Simulation summary

[r2SCAN] antimony thiophosphate (#5): electronic permittivity by r2SCAN = 7.47
[r2SCAN] B8 magnesium telluride: electronic permittivity by r2SCAN = 7.60